First-principles data

vdW-DF predicts that CoFe (Cmmm) (-1% uniaxial strain along [001]) has a total magnetic moment per atom of 2.13 Bohr magnetons per atom. In the lab, unstrained CoFe (Pm-3m) shows a saturation moment per atom of 2.5 μB (0 K).